DFT results

In1 Sc6 Zn1 [P4/mmm, No. 123], zinc-site mercury, 1 in 4 by DFT (LDA) => average DOS within approximately ±0.4 eV of the Fermi level 1.427 states/eV per atom
Ag1 Zn1 [Fd-3m, No. 227] by optPBE-vdW => average DOS within approximately ±0.4 eV of the Fermi level 0.274 states/eV per atom
P3 Sc4 Te1 [P6_3/mmc, No. 194] by optB86b-vdW => average DOS within approximately ±0.4 eV of the Fermi level 0.277 states/eV per atom
S7 Te1 V1 W3 [P3m1, No. 156], neutral sulfur vacancy (site 4 of 7), 36-atom cell by r²SCAN+D3(BJ) => average DOS within approximately ±0.4 eV of the Fermi level 0.144 states/eV per atom, spin polarization P close to the Fermi level -40.25 %, cell spin magnetic moment 2.672 Bohr magnetons, maximum atom-resolved spin moment 0.810 Bohr magnetons
Pt5S4Se5Te [P3m1], neutral Se-on-S antisite (site 2 of 4), 45-atom cell by optB88-vdW => average DOS within approximately ±0.4 eV of the Fermi level 0.269 states/eV per atom
Ca1 Mg2 Zn9 [C2/m, No. 12], zinc-site aluminum (site 2 of 3), 1 in 27 by r²SCAN+SOC => average DOS within approximately ±0.4 eV of the Fermi level 0.264 states/eV per atom
Hf4C3O [Cmmm] by DFT-PBEsol => average DOS within approximately ±0.4 eV of the Fermi level 0.227 states/eV per atom
AlB2-type zirconium diboride by SOGGA => average DOS within approximately ±0.4 eV of the Fermi level 0.103 states/eV per atom
C5 Nb1 Zr5 [C2/m, No. 12] by DFT-r2SCAN => average DOS within approximately ±0.4 eV of the Fermi level 0.314 states/eV per atom
Al1 In4 P3 Sb2 [Imm2, No. 44] by DFT-PBEsol => average DOS within approximately ±0.4 eV of the Fermi level 0.030 states/eV per atom, excess enthalpy over a mechanical mixture of Imm2 In5P3Sb2 and Imm2 Al5P3Sb2 -4.711 meV/atom
Mg3Sc2Ru [P4/mmm], Ca substituting for Mg (next to 12 Mg), 1 in 27 by SOGGA => average DOS within approximately ±0.4 eV of the Fermi level 0.469 states/eV per atom
Pt4 S1 Se7 [P3m1, No. 156], neutral interstitial lithium, 36-atom cell by r²SCAN+D3(BJ)-ATM => average DOS within approximately ±0.4 eV of the Fermi level 0.277 states/eV per atom
C1 N4 Nb2 Ti3 [C2/m, No. 12], titanium-site hafnium (next to 2 C and 4 N), 16.7% Hf by DFT-r2SCAN (remark: doubtful: the cells may differ in a second way, such as a distortion that only some of them made, so their differences needn't come from the stated change) => average DOS within approximately ±0.4 eV of the Fermi level 0.335 states/eV per atom
Ga1 Pd4 Sn1 Zn2 [P4/mmm, No. 123] by DFT-HSE06 => average DOS within approximately ±0.4 eV of the Fermi level 0.292 states/eV per atom
ditungsten boride [I4/mcm, No. 140], boron-site fluorine, 1 in 8 by DFT-HSE06 => average DOS within approximately ±0.4 eV of the Fermi level 0.473 states/eV per atom
Co1 Fe5 Pd3 Pt1 [Pmm2, No. 25] by DFT-r2SCAN => average DOS within approximately ±0.4 eV of the Fermi level 0.712 states/eV per atom, spin polarization P close to the Fermi level -65.49 %, maximum atom-resolved spin moment 3.312 Bohr magnetons, excess enthalpy over a mechanical mixture of Pmmm Fe5CoPt4 and Pmmm Fe5CoPd4 -0.212 meV/atom